DFT results

crystal	space group	case	method	remark	isotropic ⁷³Ge hyperfine constant [MHz]	anisotropic ⁷³Ge hyperfine coupling constant b (A∥ = a + 2b) [MHz]
zinc-blende SiGe	F-43m, No. 216	manganese in an interstitial position, an ordered alloy, charge +1, spin 2, about C3v symmetry, nucleus: Ge with 4 Si at 2.40 to 2.46 Å and 1 Mn at 2.81 Å, 2.81 Å from the atom with the most spin, mean of 3 alike	DD-PBE0 on HSE06 geometries	the isotropic part lacks core polarization	-2.37	-0.74
Ge (germanium)	-	antimony-vacancy complex, at the measured lattice, charge -1, spin 1, about C3v symmetry, nucleus: Ge with 4 Ge at 2.45 to 2.50 Å, 2.5 Å from the atom with the most spin, mean of 6 alike	DFT-HSE06	the ground state is unsure; probably depends on the cell's size; the isotropic part lacks core polarization	-6.37	-1.51
rutile GeO2	P42/mnm	Ni on Ge's site, charge -2, spin 1, about D2h symmetry, nucleus: Ge with 6 O at 1.81 to 1.96 Å, 3.39 Å from the atom with the most spin, mean of 4 alike	DD-PBE0 on HSE06 geometries	the isotropic part lacks core polarization	-1.04	-0.09